Computed values

| compound | symmetry | case | functional | remark | result | experiment |
|---|---|---|---|---|---|---|
| In7 O32 Re1 V8 | C2/m | - | DFT (r2SCAN) | - | density 4.91 g/cm³; energy above competing phases 34 meV/atom; cohesive energy 5.41 eV/atom | - |
| Ga35 N36 Ni1 | P3m1 | - | DFT (r2SCAN) | - | volume 11.4 Å³ per atom | - |
| La2 O4 Sr1 | Fd-3m | - | r²SCAN+rVV10 | - | energy of formation -3.44 eV per atom | - |
| Cr1 Fe1 O6 Y2 | P2_1/c | - | r²SCANh | - | net moment 0.00 μB per atom | - |
| Mg1 O1 | Fm-3m | - | the study of doping limits (r²SCAN, against HSE06's band edges) | - | p-type doping limit above the valence-band top 0.11 eV; n-type doping limit below the conduction-band bottom 0.567 eV | - |
| O6 Si2 Ti1 | C2/c | (31-1) slab | r²SCAN+rVV10 | - | surface energy 1.54 J/m² | - |
| La1 Sc1 Si1 | I4/mmm | - | DFT (r2SCAN) | - | bulk modulus 65 GPa | - |
| Ge1 Ru1 V2 | F-43m | (110) slab | DFT (r2SCAN) | - | surface energy 1.90 J/m² | - |
| Be1 Ge2 N4 Zn1 | I-4 | interstitial Li | DFT (r2SCAN) | may include the filling of a band | binding energy of one added Li atom -2.32 eV; voltage for one added Li atom -2.32 V | - |
| As3 Ge2 Sb1 Zn2 | C2 | - | r²SCAN+rVV10 | - | net moment 0.00 μB per atom | - |
| Hg1 Mg1 O2 | R-3m | - | r²SCAN+rVV10 | - | volume 13.1 Å³ per atom | - |
| Be7 Ca1 Cd8 Ge16 P32 | I-4 | NM calculation | r²SCANh | - | volume 20.3 Å³ per atom | - |
| Ca7Sn16ReO32 | Cm | - | hybrid DFT (HSE06) | - | computed band gap 1.14 eV | - |
| famatinite-type Cu3SbSe4 | - | (111) slab | DFT (r2SCAN) | - | surface energy 0.32 J/m² | - |
| Ba3 La4 O9 | Cc | - | DFT (r2SCAN) | - | bulk modulus 86 GPa | - |
| Hf3 Mn8 Nb1 | P3m1 | NM calculation | DFT (r2SCAN) | - | energy of formation 0.08 eV per atom | - |
| Y4MgGa12 | Im-3m | - | DFT (r2SCAN) | - | shear modulus 36 GPa; Young's modulus 92 GPa | - |
| Ca3 O5 Si1 | P6_3mc | - | DFT (r2SCAN) | - | density 3.10 g/cm³; energy above competing phases 28 meV/atom; cohesive energy 6.07 eV/atom | Ca3 O5 Si1 (hatrurite, R3m): density = 3.02 g/cm³ |
| Cd1 Na2 S2 | P3m1 | - | r²SCAN+rVV10 | - | density 3.40 g/cm³; energy above competing phases 37 meV/atom; cohesive energy 3.02 eV/atom | - |
| Al1 Fe6 Ge1 | P4/mmm | - | DFT (r2SCAN) | - | mean energy of a set of vacancies 0.98 eV | - |
| Ca1 Nb1 Pd6 | P4/mmm | - | DFT (r2SCAN) | - | net moment 0.00 μB per atom | - |
| clinopyroxene CaZnGe2O6 | C2/c | - | r²SCAN, Reuss's bound at 300 K | - | Reuss bulk modulus at 300 K by r2SCAN 98.1 GPa | - |
| Ga1 Mn6 N2 Zn1 | Fm-3m | (100) slab | DFT (r2SCAN) | on the Mn2ZnGa side of (100), next to Mn | barrier to splitting gaseous H2 in r2SCAN 0.28 eV; transition-state energy for splitting H2 in r2SCAN 0.28 eV | - |
| Ca3 O12 Sn4 Sr1 | Pm | (010) slab | DFT (r2SCAN) | - | surface energy 1.35 J/m² | - |